Calculated properties

Calculations on monoclinic Ge3Se4 (C2/m, monoclinic) ((010) in-plane biaxial strain of +1.6%) with DFT (LDA) yield a N(E) within ~0.2 eV of EF of 0.373 states/eV per atom.

Calculations on ZrTaSnS6 (Cm) with r²SCAN+rVV10 yield an incompressibility of 37 GPa.

With DFT-HSE06, we obtain for tetragonal ordered K0.75Rb0.25Cl2F (I4/mmm, tetragonal) a formation energy per atom of -1.40 eV per atom.

Calculations on LiNbCoAl (F-43m) with WC (remark: doubtful: it includes the strain energy of another functional's geometry) yield a formation energy per atom of -0.35 eV per atom.

With EAM (force field), we obtain for cubic Fe5Ti (F-43m, cubic) an incompressibility of 180 GPa.

With DFT-PBEsol, we obtain for triclinic CuMoSe4 (P-1, triclinic) (P-1 atomic arrangement with 0% mixed pairs) a cell length a of 5.326 angstrom, a b lattice parameter of 6.245 angstrom, a c-axis lattice parameter of 7.046 angstrom, a ρ of 6.774 g/cm^3 and a mean nearest-neighbour distance of 2.431 angstrom.

With BEEF-vdW, we obtain for Mo2Re2FeCoGa2 (P-4m2) a magnetic moment per atom of 0.08 Bohr magnetons per atom.

With PET-OMat-S (machine-learned potential), we obtain for IrAu3 (Pm-3m) a modulus of rigidity (Hill average) of 30.38 GPa, a VRH Young's modulus of 86.24 GPa, an elastic stiffness c11 of 195.1 GPa, an elastic stiffness c12 of 169.0 GPa, an elastic stiffness c44 of 52.93 GPa and a VRH Poisson's ratio of 0.419.